Within PBEsol, LaBS$_{3}$ [No. 11] is found to have a mean electron effective mass of 0.74 electron masses.

Within rVV10, a sheet of RhTeBr [P3m1] (1 layer) (remark: doubtful) is found to have an electron affinity of 4.07 eV.